Simulation summary

PBEsol ΔSCF on r²SCAN geometries predicts that substitutional Ga on the Si site paired with substitutional Cl on the C site in 4H-SiC (4H polytype, charge -2, on the C site with 4 Si at 1.88 to 1.90 Å and the Si site with 4 C at 1.88 to 1.89 Å, atom: Cl with 3 Si at 2.13 to 2.60 Å and 1 Ga at 2.30 Å, part of the defect) (remark: such values missed their lab check, which had only other elements) has a core-level Cl 2p binding-energy shift (relative to Cl on C's site at charge +3) of -3.07 eV.